Calculated properties

Within optB86b-vdW on r²SCAN geometries, the point defect W_{i} in niobium disilicide (NbSi2) [P6_222] (remark: not checked against measurements) is found to have an E_sol(W) vs. bulk W of 4.98 eV.

Within optB86b-vdW on r²SCAN geometries, the point defect Pd_{i} in molybdenum disilicide (MoSi2) [I4/mmm] (remark: not checked against measurements; may not be converged with the cell's size) is found to have an E_sol(Pd) vs. bulk Pd of 3.79 eV.

The point defect Bi_{Ti} in Ti2AlN (titanium aluminum nitride) [P6_3/mmc] was studied in PBEsol on r²SCAN geometries (remark: not checked against measurements), where its dissolution energy of Bi with elemental bulk Bi and Ti as reference states equals 4.81 eV.

Within HSE06 on r²SCAN geometries, an extra Mg atom in amorphous SiOCN with 11% H (charge +2, Fermi level at mid-gap, mean over cells' lowest sites) (remark: not checked against measurements; the glass is a bond-switching model) is found to have a solution energy (atomic Mg reference) of -1.17 eV.

One NH3 molecule in amorphous SiOₓ with x = 1.75 (modelled as Si40O70) (at one cell's lowest site, centred 2.29 Å from the nearest atom of the undisturbed glass, closest contact H to O 1.94 Å) was studied in r²SCAN on r²SCAN+rVV10 geometries (remark: not checked against measurements; the glass is a bond-switching model), where its incorporation energy E_inc (free-gas reference, negative means bound) equals -0.42 eV.

The point defect Ga_{W} in tungsten carbide (WC) [P-6m2] was studied in RPBE on r²SCAN geometries (remark: not checked against measurements), where its dissolution energy of Ga with elemental bulk Ga and W as reference states equals 4.66 eV.

Within PBEsol on r²SCAN geometries, a single Ag atom inserted into an amorphous SiCN:H network with 39 at.% H (q = 0, average of the lowest-energy sites of the cells) (remark: not checked against measurements; the glass is a bond-switching model) is found to have an incorporation energy with respect to bulk Ag of 2.30 eV and a solution energy (atomic Ag reference) of -0.79 eV.

The point defect Rh_{B} in niobium diboride (NbB2) [P6/mmm] was studied in optB86b-vdW on r²SCAN geometries (remark: not checked against measurements), where its dissolution energy of Rh with elemental bulk Rh and B as reference states equals 1.78 eV.

Within PBEsol on rescaled r²SCAN geometries, Br bound to the Ir vacancy in IrAl intermetallic [Pm-3m] (Br coordinated by 8 Al and 5 Ir, vacancy formation energy included, Br from HBr releasing H2, removed Ir referenced to elemental Ir) (remark: not checked against measurements; the real crystal is probably full of vacancies, unlike this ideal one) is found to have an energy of solution ΔE_sol (ZPE not included) of 5.90 eV and a ZPE-corrected solution energy (ZPE from r2SCAN) of 5.89 eV.

Within r²SCAN on r²SCAN+rVV10 geometries, one HF molecule in amorphous GeO2 network (deepest energy well in a single cell, centered 2.44 Å from the closest atom of the undisturbed matrix, with a closest contact of 1.61 Å between H and O) (remark: not checked against measurements; a learned potential made the glass) is found to have an incorporation energy E_inc (free-gas reference, negative means bound) of -0.50 eV.

an excess Au atom in non-crystalline Ni60Nb40 (inserted into the largest voids, then relaxed, average over sites) was studied in DFT-r2SCAN (remark: not checked against measurements; a learned potential made the glass), where its incorporation energy with respect to bulk Au equals 0.86 eV and its E_sol(TS) of the lowest-barrier hop, ref. bulk Au equals 2.02 eV.

Within DFT-r2SCAN, an excess W atom in non-crystalline HfAl2O5 (q = 0, average of the lowest-energy sites of the cells) (remark: not checked against measurements; a learned potential made the glass; the glass settled further in some cells) is found to have an incorporation energy with respect to bulk W of 4.93 eV and a solution energy (atomic W reference) of -2.99 eV.